First-principles data

According to r²SCAN+rVV10, rutile-phase TiO2 doped substitutionally with 1 Lu in place of Ti and interstitially with 1 H per 16 formula units (relaxed to zero stress, lowest-energy configuration sampled, SG P1) (remark: not checked against measurements; the rutile cell can't hold a distortion that may lower it) has an effective coordination number of Lu of 6, a maximum deviation of lutetium from its ideal crystallographic position of 0.02 Å, a maximum deviation of oxygen from its ideal crystallographic position of 0.23 Å, a mean distance between hydrogen and its coordinating neighbours of 0.980 Å, a d_min of H bonds of 0.980 Å and an effective coordination number of H of 1.
According to harmonic transition-state theory on optB88-vdW//rev-vdW-DF2, Co(CO)3(NO)* → Co(CO)3* + NO* on the Al/Co-terminated CoAl(110) surface with 14.3 preadsorbed Al atoms/nm² (slab cell with a surface area of 0.91 nm²) (remark: the same calculation in rev-vdW-DF2 missed its lab check on clean surfaces' barriers; the surface itself rearranges; only an estimate, as no saddle converged; may be too fast, as any rise to the separated fragments isn't counted) has a log10 of the reactive sticking probability at 300 °C of 0.0.